| compound | space group | system | functional | remark | result | experimental value |
|---|---|---|---|---|---|---|
| GeS2 | P3121 | - | HSE06+D3(BJ) | - | computed E_gap 2.96 eV | GeS2 (phase not stated): band gap = 3.4 eV |
| Cd3Mg3Se5Te | P3m1, trigonal | - | mBJ | - | electron effective mass m* 0.22 mₑ | - |
| cadmium mercury telluride CdHg2Te3 | Cmc2_1, orthorhombic | - | DFT (r2SCAN) | - | volume per atom 35.5 Å^3/atom | - |
| Pb3Zn2Te5 | R-3m | on the lattice of Pb3Cd2Te5 | DFT (r2SCAN) | - | density of states within about 0.2 eV of the Fermi energy 0.071 states/eV per atom | - |
| intermetallic Mn3Fe2Ni | I4/mmm, tetragonal | - | DFT (r2SCAN) | - | formation energy from the elements 0.06 eV atom⁻¹ | - |
| intermetallic Ti2FeCo | P4/mmm, tetragonal | - | DFT (PBEsol) | - | volume per atom 12.5 Å^3/atom | - |
| A15 IrTi3 | - | uniaxial [110] strain of +0.75% | DFT (PBEsol) | - | strain energy per atom -0.542 meV/atom; uniaxial stress (tension positive) -0.266 GPa | - |
| PbSe | Pm-3m | at 2 GPa | DFT (r2SCAN) | doubtful | density of states within about 0.2 eV of the Fermi energy 0.331 states/eV per atom | - |
| platinum hafnium germanide Pt2HfGe2 | I4/mmm, tetragonal | - | DFT (r2SCAN) | - | ρ_calc 13.68 g/cc; mean nearest-neighbour distance 2.553 angstrom; a-axis length 4.213 angstrom; lattice parameter c 9.766 angstrom; Pt-site bond length averaged over the 4 nearest neighbours 2.466 angstrom | - |
| Au4B4SSe6Te | P1, triclinic | in the Ag4B4TeSSe6 lattice | DFT (PBEsol) | - | computed E_gap 0.63 eV | - |
| yttrium lutetium aluminum oxide YLuAl2O6 | P-3m1, trigonal | uniaxial [1-100] strain of -1% | revTPSS | - | computed E_gap 3.61 eV | - |
| intermetallic CuAu5 | P2/m, monoclinic | - | DFT (PBEsol) | - | volume per atom 16.4 Å^3/atom | - |
| intermetallic HfMoNb | P3m1, trigonal | - | DFT (r2SCAN) | - | formation energy from the elements -0.03 eV atom⁻¹ | - |
| titanium telluride Ti2Te3 | R-3, rhombohedral | - | DFT (r2SCAN) | - | computed E_gap 0.00 eV | - |
| strontium hafnium zirconium phosphide Sr2HfZrP4 | P-1, triclinic | - | MACE-MPA-0 (machine-learned potential) | - | formation energy from the elements -1.05 eV atom⁻¹ | - |
| C17H22B10 | P-1, triclinic | at 1.5 GPa | HSE06+D3(BJ) | - | electron effective mass m* 3.33 mₑ | - |
| thallium gold selenide TlAuSe | P4/nmm, tetragonal | - | rev-vdW-DF2 | - | bulk elastic modulus 37 GPa | - |
| CHfNV | R3m, rhombohedral | uniaxial [1-100] strain of -0.75% | rev-vdW-DF2 | - | computed E_gap 0.00 eV | - |
| BeCu2SiTeSe3 | Cm | - | DFT (PBEsol) | - | ρ_calc 5.321 g/cc; mean nearest-neighbour distance 2.323 angstrom | - |
| magnesium mercury zinc telluride Mg3HgZnTe5 | R3m, rhombohedral | - | SCAN | - | harmonic mean of the directional hole effective masses 0.202 mₑ | - |
| cesium manganese fluoride Cs2MnF4 | Fmmm, orthorhombic | - | hybrid DFT (HSE06) | - | computed E_gap 5.25 eV | - |
| cesium calcium bismuth oxide CsCa2BiO5 | Immm, orthorhombic | - | MACE-MPA-0 (machine-learned potential) | without LO-TO splitting | highest Γ-point phonon frequency 604 cm-1 | - |
| hafnium titanium nickel antimonide Hf2Ti4NiSb | Pm, monoclinic | - | hybrid DFT (HSE06) | - | formation energy from the elements -0.18 eV atom⁻¹ | - |
| intermetallic CoCuAl2 | P4/mmm, tetragonal | - | PET-OMat-S (machine-learned potential) | without LO-TO splitting | highest Γ-point phonon frequency 354 cm-1 | - |